Computed values

At the HSE06 ΔSCF on r2SCAN+rVV10 geometries level, a Si atom (bonded to 3 C and N) of intact adsorbed SiMe3(NMe2) on amorphous SiO2 after drying, with 1.4 free OH/nm² and exposed, strained Si centers (surface coverage 0.69 nm⁻²) (remark: not checked against measurements; one small patch, and a learned potential made the glass; the surface is metastable, as it has a lower form) shows a Si 2p3/2 core-electron binding energy shift (ΔCEBE) from Si attached to N and 3 C in an isolated Me3SiNMe2 molecule of 1.27 eV.
At the ωB97M-V//ωB97X-D3(BJ) level, the gas-phase dissociative ionization e⁻ + GeMe3(O2CH) → GeMe2(O2CH)⁺ + CH3 + 2 e⁻ (remark: not checked against measurements) shows a thermochemical threshold Eth(0 K) of 9.50 eV.
According to r2SCAN+rVV10, wurtzite Al0.75Sc0.25N with substitutional Mg (4.17% of cations) and substitutional O (4.17% of anions) (σ = 0, single SQS configuration, Al34Sc12Mg2N46O2) (remark: this method missed its lab check) has an ordinary component of the high-frequency dielectric tensor, E ⊥ c of 4.74 and an out-of-plane optical dielectric constant (parallel to c) of 4.93.
According to r2SCAN ΔSCF, the hydrogen-phosphorus pair (H_i–P_N) in gallium nitride (GaN) (charge -1, atom: P with 4 Ga at 2.20 to 2.25 Å, part of the defect) (remark: such values missed their lab check, which had only other elements) has a P 2p core-level binding energy shift relative to substitutional P on the Ga site in charge state +2 of -6.58 eV, an initial-state component of the P 2p XPS chemical shift, referenced to phosphorus substituting for gallium in the +2 charge state of -6.09 eV and a final-state screening term in ΔEB(P 2p) relative to P_Ga(q = +2) of -0.49 eV.
According to r2SCAN+rVV10, a pseudomorphically strained Ru thin film on face-centered cubic Co(111) has a pseudomorphic strain of the layer relative to its own hexagonal close-packed (0001) plane (positive when stretched) of -8.1 %.
At the optB88-vdW//rev-vdW-DF2 level, the surface reaction Rh(CH2CHCH2)3(ads) + O(ads) → Rh(CH2CHCH2)2(CH2CHCH)(ads) + OH(ads) on Rh(111) bearing 10.2 preadsorbed O per nm² (1.57 nm² of surface per periodic cell) (remark: the same calculation in rev-vdW-DF2 missed its lab check on clean surfaces' barriers; the clean surface's cell may differ in width; it binds differently on the clean surface) shows an ETS(covered) − ETS(clean), both relative to the gas phase of 1.66 eV.
According to TASK on r2SCAN geometries, SiGe (F-43m) with 6.25% of the Ge atoms replaced by In (1.5×10²¹ cm⁻³) (non-SOC calculation, ordered alloy host at its undoped r2SCAN lattice constants, periodic neutral impurity array) (remark: the same calculation in HSE06 missed its lab check) has a calculated Eg(doped) − Eg(undoped), taken between host-like band edges of -0.172 eV.
According to RPBE//rev-vdW-DF2, CH2CHCH(a) → CH2CCH(a) + H(a) on the Cu(111) facet (remark: not checked against measurements) has a reaction energy relative to isolated adsorbed species, without coadsorbate interactions of 0.42 eV.
At the harmonic transition-state theory on rev-vdW-DF2 level, the surface reaction Ir(CH2CHCH2)(CO)3(ads) + H(ads) → Ir(CO)3(ads) + CH3CHCH2(ads) on Si-terminated IrSi(011) (lattice parameters b < a < c) (remark: this method missed its lab check on barriers; a much lower path may exist; DFT didn't follow the whole path) shows a log10 of the forward rate constant in s⁻¹ at 200 °C, per site at unit coverages of -4.9, a log10 of the forward rate constant in s⁻¹ at 300 °C, per site at unit coverages of -1.8, a log10 of the forward rate constant in s⁻¹ at 400 °C, per site at unit coverages of 0.5 and a base-10 logarithm of the per-site reverse rate constant in s⁻¹ at 300 °C and unit coverages of -9.2.
At the scalar-relativistic r2SCAN level, the isolated neutral N–Br diatomic system (screened-to-unscreened ratio of the internuclear potential, for the lowest state found) (remark: not checked against measurements) shows a screening function Φ(R = 0.9 Å) of 0.0171, a screening function Φ(R = 1 Å) of 0.0108, a screening function Φ(R = 1.1 Å) of 0.00641, a screening function Φ(R = 1.2 Å) of 0.00348, a screening function Φ(R = 1.3 Å) of 0.00154 and a screening function Φ(R = 1.4 Å) of 0.000290.
At the HSE06 level, arsenic substituting for oxygen in cuprite cuprous oxide (remark: not checked against measurements) shows a no-phonon line energy for electron trapping by the defect in charge state 0 of 1.47 eV, a lattice relaxation energy for electron capture by the 0 charge state of 0.68 eV, a ⟨ħω⟩ (e⁻ capture, initial q = 0) of 14 meV, a classical barrier for electron capture by multiphonon emission at a center of charge 0 of 0.23 eV, an emission maximum assuming radiative electron capture by a center of charge 0 of 0.79 eV and a photoluminescence linewidth at room temperature for recombination of a conduction-band electron with the defect in charge state 0 of 0.45 eV.
At the LAK on r2SCAN geometries level, a Zn atom (bonded to 4 O; 3.67 Å from the defect) at an O vacancy holding one H (charge -1; as H on metal; the missing O was bonded to 4 Zn; nearest metals Zn at 1.6 Å, Zn at 1.8 Å, Zn at 1.9 Å, Zn at 2.1 Å and Zn at 2.9 Å) in gallium zinc oxide (amorphous, 1 Ga per 2 Zn) (remark: such values missed their lab check; a learned potential made the glass; it may ionize in a larger cell; metals trap two of the electrons, and in HSE06 such forms are almost never as stable as charge +1) shows a C_Q(⁶⁷Zn) of 14.7 MHz.
At the HSE06 level, a vacant O site near the boundary between a nitrided SiO2 film and the polar faces of the 4H polytype of SiC (3.0 Å inside amorphous SiO2 from interface 1 between nitrided SiO2 and the (0001) Si face of 4H-SiC, 2-fold Si-coordinated site) (remark: one site in one model) shows a net spin moment, q = +1 of 1 Bohr magnetons, a shortest Si–Si internuclear distance across the vacancy with defect charge q = +1 of 4.13 Å and a maximum Hirshfeld spin moment on a single atom (Si), charge state +1 of 0.60 Bohr magnetons.
At the HSE06 ΔSCF on r2SCAN+rVV10 geometries level, an I atom (in HHfI2O; bonded to Hf, and to Hf of the surface; accepting an H bond from O) of the adsorbed product of the step O-HfI3* + H2O → O-HfI2(OH)* + HI (earlier: HfI4 binds at O-H and loses I as HI) on hydroxylated monoclinic HfO2 (-111) facet with 2.3 terminal OH and 2.3 μ-OH groups per nm² (surface coverage 0.76 nm⁻²) (remark: not checked against measurements; the product may have lower forms) shows an I 3d5/2 core-level shift with respect to Hf-bound I in gaseous HfI4 of -2.04 eV.
At the B2GP-PLYP-D3(BJ)//ωB97X-D3(BJ) level, the gas-phase dissociative electron attachment e⁻ + WF5(OiPr) → WF5⁻ + OiPr (remark: not checked against measurements) shows a thermochemical threshold Eth(0 K) of 1.98 eV.
According to r2SCAN, an interstitial O2 molecule in amorphous In-Ga-Zn oxide (In:Ga:Zn = 2:3:1) (charge -2, as a peroxide ion, with O bonded to Ga at 1.96 Å, In at 2.22 Å, and O bonded to Ga at 1.98 Å, Ga at 2.03 Å) (remark: a learned potential made the glass) has a distance between the two bonded oxygen atoms of 1.471 Å, a highest harmonic wavenumber of the defect with the host atoms frozen of 886 cm⁻¹ and a mean Bader charge on those oxygen atoms of -0.71 e.